DFT results

Calculations on chlorine in an interstitial position in a-O71.43Nb28.57 (site-averaged, EF − E_VBM = 0, Cl2 molecules as the reservoir) with r²SCAN (remark: the same calculation in HSE06 failed its lab check; a learned potential made the glass) yield a formation energy (charge +1) of -0.75 eV, a formation energy (charge 0) of 0.89 eV and a formation energy (charge -1) of 1.52 eV.

Calculations on a-(Al2O3)0.439(SiO2)0.302(TiO2)0.259 with r²SCAN (remark: a learned potential made the glass) yield a static dielectric constant of 8.679.

Calculations on amorphous Hf91Sc9 oxynitride with 7% N with r²SCAN (remark: a learned potential made the glass) yield a static dielectric constant of 19.468.

With r²SCAN+rVV10, we obtain for a-In2O3–Ga2O3 (73 mol% In2O3, 27 mol% Ga2O3) (remark: a learned potential made the glass) a density of 6.431 g/cm³, a Young's modulus of 102.236 GPa, a mean coordination of the cations of 5.275, a mean bond length of 2.089 Å and a formation energy of -1.827 eV/atom.

Calculations on a-(Al2O3)0.524(Y2O3)0.381(ZrO2)0.095 with r²SCAN+rVV10 (remark: a learned potential made the glass) yield a harmonic heat capacity (500 K) of 0.689 J/(g K) and a harmonic heat capacity (600 K) of 0.717 J/(g K).

With r²SCAN, we obtain for amorphous In57Zn43 oxide (remark: a learned potential made the glass) a static dielectric constant of 14.480.

With r²SCAN+rVV10, we obtain for a-Ge19Si30Te14S37 (at.%) (remark: a learned potential made the glass) a density of 3.20 g/cm³.

Calculations on amorphous Si83Zr17 oxynitride with 16% N with r²SCAN+rVV10 (remark: a learned potential made the glass) yield a mean Born charge (N) of -2.17 e, a mean Born charge (O) of -1.82 e, a mean Born charge (Si) of 3.30 e and a mean Born charge (Zr) of 4.34 e.